* monoclinic Rb2NaPaS4 in P2/m: r2SCAN+rVV10 shifted to the HSE06 gap static refractive index n(0) 2.12, ion-clamped dielectric constant 4.51, refractive index n (λ = 589 nm) 2.24, long-wavelength birefringence 0.204, Δn at 589 nm 0.253, Abbe's number 11
* tetragonal BaTe3 in P-421m: r2SCAN+rVV10 shifted to the HSE06 gap static refractive index n(0) 3.36, ion-clamped dielectric constant 11.3, refractive index n (λ = 589 nm) 4.55, long-wavelength birefringence 0.170, Δn at 589 nm 0.686, absorption threshold for vertical transitions at α = 1 μm⁻¹ 1.72 eV
* orthorhombic BaCaHgSb2 in Cmc21: r2SCAN+rVV10 shifted to the HSE06 gap static refractive index n(0) 3.55, ion-clamped dielectric constant 12.6, refractive index n (λ = 589 nm) 4.64, long-wavelength birefringence 0.090, Δn at 589 nm 0.106, absorption threshold for vertical transitions at α = 1 μm⁻¹ 0.86 eV
* Sr2GeTe4 in Ama2: r2SCAN+rVV10 shifted to the HSE06 gap static refractive index n(0) 2.75, ion-clamped dielectric constant 7.56, refractive index n (λ = 589 nm) 3.34, long-wavelength birefringence 0.102, Δn at 589 nm 0.176, absorption threshold for vertical transitions at α = 1 μm⁻¹ 2.02 eV